Simulation summary

We ran r2SCAN on SrYSnSb3 (P2_1/m, no. 11) and found that its E_form is -0.81 eV/atom.
When ZrCuIn (F-43m, no. 216) is calculated with r2SCAN, the ρ is 7.51 g/cm3, the energy above the lowest-energy combination of other phases is 6 meV atom⁻¹, the atomisation energy per atom is 4.33 eV/atom and the total DOS at the Fermi energy is 0.04 per eV per atom.
We ran r²SCAN+U on TaVO4 (I41md) and found that its E_form is -2.96 eV/atom.
We ran r²SCAN+rVV10 on Y2TaPdS6 (R-3m, no. 166) and found that its V/N is 21.7 Å3/atom.
When GeRuSiO6 (P-42_1m, no. 113) is calculated with r2SCAN, the maximum on-site magnetic moment is 0.86 μB, the volume magnetization μ0M is 0.00 T and the spin polarization ratio at the Fermi energy (absolute value) is 0.00 %.
When CoFeF6 (P6/m, no. 175) is calculated with r²SCAN+U, the calculated VBM–CBM gap is 1.75 eV.
We ran r2SCAN on Ta5Ga2P (I4/mcm, no. 140) and found that its net magnetization is 0.00 μB/atom.
We ran HSE06 on LiCuAl2Te4 (I-4) and found that its calculated VBM–CBM gap is 2.62 eV.
We ran r2SCAN on Sr3Sn3N4 (C2, no. 5) (without spin polarization) and found that its V/N is 21.8 Å3/atom.
We ran r2SCAN on MgTiNb2 (P6_3/mmc, no. 194) and found that its E_form is 0.24 eV/atom.
We ran r2SCAN on Ta3N2 (P6_3/mcm, no. 193) and found that its net magnetization is 0.00 μB/atom.
When Hf3SiO8 (I-42m, no. 121) is calculated with HSE06, the calculated Eg (direct) is 6.57 eV and the calculated Eg (with SOC) is 6.31 eV.
We ran r2SCAN on Mo9Si (P2_1/c, no. 14) and found that its net magnetization is 0.00 μB/atom.
When Ti15CrC13 (R3m, no. 160) is calculated with PBEsol, the bulk modulus is 210 GPa.
When Cu3AsTe4 (I-42m) is calculated with HSE06, the calculated VBM–CBM gap is 0.00 eV.
We ran the learned potential PET-MAD, at its own relaxed structure and not DFT's on TiMo2 (I4/mmm, no. 139) and found that its V0 (MLIP-relaxed structure) is 15.97 Å3/atom, its formation energy ΔEf with structures relaxed and evaluated by a machine-learned interatomic potential is -0.180 eV/atom and its formation energy with respect to competing phases, with relaxations and energies from the same ML interatomic potential is -7 meV atom⁻¹.